SrMg2H6 [P4/mmm], neutral Mg vacancy, 72-atom cell
functional: LDA
remark: doubtful: the moment doesn't fit the electron count, so bands are partly filled on this k-mesh
total spin magnetic moment of the cell: 0.865 Bohr magnetons
largest local spin magnetic moment μ_spin: 0.259 Bohr magnetons

hexagonal delafossite YCuO2, Mn substituting for Cu, 1 out of 8
functional: r2SCAN
total spin magnetic moment of the cell: 4 Bohr magnetons
largest local spin magnetic moment μ_spin: 3.537 Bohr magnetons

Li4SrBi2 [R-3m], neutral Bi vacancy, 49-atom cell
functional: PBEsol
remark: doubtful
total spin magnetic moment of the cell: 0.247 Bohr magnetons
largest local spin magnetic moment μ_spin: 0.007 Bohr magnetons

rhombohedral RbLaTl2Br6 [#146], Sr substituting for Rb, 1 out of 4
functional: r2SCAN
total spin magnetic moment of the cell: 1 Bohr magnetons
largest local spin magnetic moment μ_spin: 0.156 Bohr magnetons

monoclinic barium tungstate [#15], Co substituting for W, 1 out of 4
functional: r²SCAN+rVV10
total spin magnetic moment of the cell: 3 Bohr magnetons
largest local spin magnetic moment μ_spin: 1.663 Bohr magnetons

hexagonal FePt3 [#194], neutral missing Pt atom, 24 atoms/cell
functional: r²SCAN+rVV10
remark: doubtful
total spin magnetic moment of the cell: 27.61 Bohr magnetons

In2Al2P3As [P3m1], Sn substituting for Al (next to 1 As and 3 P), 1 in 8
functional: r²SCAN+D3(BJ)
remark: doubtful: the moment doesn't fit the electron count, so bands are partly filled on this k-mesh
total spin magnetic moment of the cell: 0.556 Bohr magnetons
largest local spin magnetic moment μ_spin: 0.096 Bohr magnetons

PbSe2 [I4/mcm], C substituting for Se, 6.25% C
functional: PBEsol
remark: doubtful: the moment doesn't fit the electron count, so bands are partly filled on this k-mesh
total spin magnetic moment of the cell: 0.513 Bohr magnetons
largest local spin magnetic moment μ_spin: 0.120 Bohr magnetons

RbAmCO5 [P63/mmc], neutral C vacancy, 48-atom cell
functional: HSE06
total spin magnetic moment of the cell: 20 Bohr magnetons
largest local spin magnetic moment μ_spin: 3.372 Bohr magnetons

orthorhombic Cu2SiS3 [#36], Co substituting for Si, 16.7% Co doping
functional: r²SCAN+rVV10
remark: doubtful: the moment doesn't fit the electron count, so bands are partly filled on this k-mesh
total spin magnetic moment of the cell: 2.406 Bohr magnetons
largest local spin magnetic moment μ_spin: 2.079 Bohr magnetons

trigonal GaAlPSb [#156], neutral missing Al atom (next to 1 P and 3 Sb), 48 atoms/cell
functional: PBEsol
remark: doubtful
total spin magnetic moment of the cell: 0.273 Bohr magnetons
largest local spin magnetic moment μ_spin: 0.015 Bohr magnetons

monoclinic Ca4SmB3O10 [#8], neutral missing B atom (site 1 of 2), 36 atoms/cell
functional: PBEsol
total spin magnetic moment of the cell: 9 Bohr magnetons
largest local spin magnetic moment μ_spin: 4.741 Bohr magnetons

Ti4AlN3 MAX phase, Cr substituting for Al, 25% Cr doping
functional: vdW-DF-cx
total spin magnetic moment of the cell: 3.015 Bohr magnetons
largest local spin magnetic moment μ_spin: 2.760 Bohr magnetons

aluminium chloride, Pb substituting for Al in a sheet, 1 out of 8
functional: mBEEF
total spin magnetic moment of the cell: 1 Bohr magnetons
largest local spin magnetic moment μ_spin: 0.248 Bohr magnetons

tetragonal Hf2TiSiO8 [#119], Sb substituting for Ti, 1 out of 4
functional: MS1
total spin magnetic moment of the cell: 0.999 Bohr magnetons
largest local spin magnetic moment μ_spin: 0.209 Bohr magnetons

triclinic ordered InAs0.5Sb0.5 [#1], neutral missing Sb atom (site 1 of 2), 32 atoms/cell
functional: WC
remark: doubtful
total spin magnetic moment of the cell: 0.495 Bohr magnetons
largest local spin magnetic moment μ_spin: 0.133 Bohr magnetons

orthorhombic copper germanate, Pb substituting for Ge, 1 out of 8
functional: N12
remark: not the ground state; doubtful: the moment doesn't fit the electron count, so bands are partly filled on this k-mesh
total spin magnetic moment of the cell: 4.787 Bohr magnetons
largest local spin magnetic moment μ_spin: 0.504 Bohr magnetons

cubic Fr2NiCl6 [#225], neutral Cu in an interstitial position, 36 atoms/cell
functional: r²SCAN+rVV10
remark: doubtful
total spin magnetic moment of the cell: 1 Bohr magnetons
largest local spin magnetic moment μ_spin: 0.892 Bohr magnetons

CuB2SnO6 [P-1], neutral B vacancy, 30-atom cell
functional: PBEsol
total spin magnetic moment of the cell: 2 Bohr magnetons
largest local spin magnetic moment μ_spin: 0.826 Bohr magnetons

Ba2RuN2 [I4/mmm], neutral Ru interstitial, 25-atom cell
functional: vdW-DF-cx
remark: doubtful: the moment doesn't fit the electron count, so bands are partly filled on this k-mesh
total spin magnetic moment of the cell: 2.832 Bohr magnetons
largest local spin magnetic moment μ_spin: 0.646 Bohr magnetons

KCdCl3 [Imma], S substituting for Cl (4-fold site), 1 in 18
functional: PBEsol
total spin magnetic moment of the cell: 1 Bohr magnetons
largest local spin magnetic moment μ_spin: 0.589 Bohr magnetons

NaAgN2O4 [Fdd2], neutral O vacancy (3-fold site), 32-atom cell
functional: mBEEF
total spin magnetic moment of the cell: 2 Bohr magnetons
largest local spin magnetic moment μ_spin: 0.788 Bohr magnetons

double perovskite MgLa2GeO6, K substituting for La, 1 out of 6
functional: HLE16
total spin magnetic moment of the cell: 2.012 Bohr magnetons
largest local spin magnetic moment μ_spin: 0.409 Bohr magnetons

tetragonal Ag6GeSO8 [#141], W substituting for Ag (5-fold site), 1 out of 12
functional: PBEsol0
total spin magnetic moment of the cell: 1 Bohr magnetons
largest local spin magnetic moment μ_spin: 0.307 Bohr magnetons

monoclinic ScGa4Al3N8 [#8], neutral missing Ga atom (site 4 of 4), 32 atoms/cell
functional: TASK
total spin magnetic moment of the cell: 3 Bohr magnetons
largest local spin magnetic moment μ_spin: 0.545 Bohr magnetons

Sn5Ge5Si2 [P3m1], Al substituting for Ge (site 1 of 5), 1 in 15
functional: PBEsol
remark: doubtful
total spin magnetic moment of the cell: 0.324 Bohr magnetons
largest local spin magnetic moment μ_spin: 0.016 Bohr magnetons

orthorhombic SrLaAgS2Te [#63], Bi substituting for Te, 16.7% Bi doping
functional: r2SCAN
remark: doubtful: the k-mesh, or the interpolation on it, may be too coarse
total spin magnetic moment of the cell: 0.333 Bohr magnetons
largest local spin magnetic moment μ_spin: 0.094 Bohr magnetons

InGa2AlSe4 [P3m1], neutral Al-on-Se antisite (site 3 of 8), 48-atom cell
functional: r²SCAN+D3(BJ)
remark: doubtful: the moment doesn't fit the electron count, so bands are partly filled on this k-mesh
total spin magnetic moment of the cell: 0.750 Bohr magnetons
largest local spin magnetic moment μ_spin: 0.112 Bohr magnetons

triclinic MgCu2P2O8 [#1], Sb substituting for P (site 2 of 2), 1 out of 8
functional: PBEsol
total spin magnetic moment of the cell: 0.000 Bohr magnetons
largest local spin magnetic moment μ_spin: 0.601 Bohr magnetons

tetragonal SrTiO3 [I4/mcm], H substituting for Ti, 1 in 8
functional: r2SCAN
remark: doubtful: the moment doesn't fit the electron count, so bands are partly filled on this k-mesh
total spin magnetic moment of the cell: 2.639 Bohr magnetons
largest local spin magnetic moment μ_spin: 0.329 Bohr magnetons

trigonal Ba3HfFe2O9 [#164], neutral missing Fe atom, 30 atoms/cell
functional: SOGGA11-X
total spin magnetic moment of the cell: 10 Bohr magnetons
largest local spin magnetic moment μ_spin: 3.549 Bohr magnetons

In5GaSe4S2 [P3m1], Cl substituting for S (site 2 of 2), 1 in 6
functional: r²SCAN+D3(BJ)
remark: doubtful
total spin magnetic moment of the cell: 0.375 Bohr magnetons
largest local spin magnetic moment μ_spin: 0.028 Bohr magnetons